First-principles data

1. monoclinic SrCaZr2O6 (space group P2_1/m, monoclinic): DFT (r2SCAN) formation energy from the elements -3.58 eV atom⁻¹
2. monoclinic CsNaPbO3 (space group C2/c, monoclinic): r2SCAN+rVV10 magnetic moment per atom 0.00 μ_B/atom
3. hexagonal Lu6MnSn2 (space group P-62m, hexagonal): DFT (r2SCAN) largest atom-resolved magnetic moment 3.63 Bohr magnetons, μ_0M_s 0.01 T, Fermi-level spin polarization magnitude 79 %, energy by which FM order is favored over the best competing order 50 meV per magnetic atom
4. tetragonal NaMn4HO4 (space group I-4, tetragonal): hybrid DFT (HSE06) theoretical minimum direct band gap 3.48 eV, ρ 3.84 g/cm³
5. monoclinic copper thiochromite (space group Cm, monoclinic): DFT-PBE largest atom-resolved magnetic moment 2.65 Bohr magnetons, μ_0M_s 0.51 T, Fermi-level spin polarization magnitude 100 %, energy by which FM order is favored over the best competing order 31 meV per magnetic atom; vs experimental value: CuCr2S4 (normal spinel, Fd-3m): saturation moment per atom 0.654 μB
6. cubic LiBa2NpO6 (space group Fm-3m, cubic): DFT (r2SCAN) ρ 6.96 g/cm³, signed distance to the hull of all other phases (positive above) -18 meV/atom, energy of cohesion 5.65 eV atom⁻¹
7. cubic MgRh3H (space group Pm-3m, cubic), element: H: DFT (r2SCAN) energy above hull (E_hull) of the H-free host framework 71 meV/atom
8. tetragonal dilithium selenide (space group P4/nmm, tetragonal): HSEsol magnetic moment per atom 0.00 μ_B/atom
9. rhombohedral Al3PS3 (space group R-3m, rhombohedral): hybrid DFT (HSE06) theoretical E_gap 2.18 eV
10. monoclinic chromium disilicide (space group C2/c, monoclinic): DFT-PBE magnetic moment per atom 0.00 μ_B/atom
11. TmTi3Bi4 (space group Fmmm): DFT-PBEsol (remark: 4f levels left out) theoretical E_gap 0.00 eV
12. monoclinic Ba(N3)Cl (space group P2_1/m, monoclinic): r2SCAN+rVV10 magnetic moment per atom 0.00 μ_B/atom
13. TlSe-type In0.5Ga0.5Te: r2SCAN+rVV10 shear modulus G 17 GPa, tensile modulus 41 GPa
14. monoclinic LaLu3O6 (space group P2_1/m, monoclinic): DFT (r2SCAN) atomic volume 13.6 A^3/atom
15. half-Heusler HfRhSb (space group F-43m): rev-vdW-DF2 ρ 10.89 g/cm³, signed distance to the hull of all other phases (positive above) -239 meV/atom
16. cubic ZrNbZn6 (space group Fm-3m, cubic): DFT (r2SCAN) magnetic moment per atom 0.00 μ_B/atom
17. cubic Li2AgIn (space group F-43m, cubic): DFT (r2SCAN) ρ 5.61 g/cm³, signed distance to the hull of all other phases (positive above) -22 meV/atom, energy of cohesion 2.42 eV atom⁻¹, N(EF) 0.31 per eV per atom
18. hexagonal SrIr3Cu2 (space group P6/mmm, hexagonal): DFT (r2SCAN) magnetic moment per atom 0.00 μ_B/atom
19. Yb2Ni7 (space group R-3m): DFT (r2SCAN) formation energy from the elements -0.25 eV atom⁻¹
20. monoclinic Tl2PtS3 (space group P2_1/m, monoclinic): DFT (r2SCAN) shear modulus G 13 GPa, tensile modulus 35 GPa
21. orthorhombic manganese(IV) fluoride (space group Pmmn, orthorhombic): r2SCAN+U atomic volume 11.7 A^3/atom
22. orthorhombic Ba2Sr2BiBr5 (space group Immm, orthorhombic): r2SCAN+rVV10 magnetic moment per atom 0.00 μ_B/atom
23. monoclinic ScUO4 (space group C2/c, monoclinic): hybrid DFT (HSE06) theoretical minimum direct band gap 2.81 eV
24. orthorhombic Cr3ReB2 (space group Pmc2_1, orthorhombic): DFT (r2SCAN) largest atom-resolved magnetic moment 0.85 Bohr magnetons, μ_0M_s 0.00 T, Fermi-level spin polarization magnitude 0.0 %, energy by which FM order is favored over the best competing order -2 meV per magnetic atom
25. KTiO2 (space group I-4): r2SCAN+U magnetic moment per atom 0.25 μ_B/atom
26. orthorhombic MnGeTe2 (space group Pmn2_1, orthorhombic): r2SCAN+rVV10 magnetic moment per atom 0.00 μ_B/atom
27. monoclinic FePdOCl3 (space group Cm, monoclinic): r2SCAN+U+rVV10 magnetic moment per atom 0.00 μ_B/atom
28. V2Zn4O (space group R-3m): DFT (r2SCAN) shear modulus G 76 GPa, tensile modulus 187 GPa
29. tetragonal potassium azide: hybrid DFT (HSE06) theoretical minimum direct band gap 5.57 eV
30. A15 V3Al, no spin: DFT (r2SCAN) atomic volume 13.7 A^3/atom
31. tetragonal Sr4As2O (space group I4/mmm, tetragonal): r2SCAN+rVV10 ρ 4.52 g/cm³, signed distance to the hull of all other phases (positive above) -44 meV/atom, energy of cohesion 4.27 eV atom⁻¹
32. triclinic Ba6O5(OH)2 (space group P1, triclinic): DFT (r2SCAN) formation energy from the elements -2.47 eV atom⁻¹